Calculated properties

| Compound | Space group | Method | DOS near E_F (about ±0.2 eV) [states/eV per atom] |
|---|---|---|---|
| NbBS | R-3m | r2SCAN+D3(BJ) | 0.187 |